| Compound | Symmetry | Case | Functional | Energy of substitution [eV] |
|---|---|---|---|---|
| Cu2HgSiS4 | Pmn21 | Co substituting for Hg, 1 in 4 | HSE06 | -1.29 |